DFT results

According to HSE, rhombohedral silver gallium sulfide (space group R-3m) has a calculated energy gap of 1.8 eV. In experiments on AgGaS2 (chalcopyrite, I-42d), the band gap is 2.75 eV.

At the r²SCAN+D3(BJ) level, monoclinic Sb2AsSe2 (space group C2/m) (remark: doubtful: the gap is so narrow that the bands may be crossed or inverted) shows a calculated energy gap of 0.1 eV.